Compound; Space group; observed; Theory; Calculated band gap [eV]
6H-SiC; P63mc; band gap 3.0 eV (6H, indirect); GW (G0W0 from PBEsol); 2.87
HfSnO4; R-3m; -; HSE06@PBE; 3.80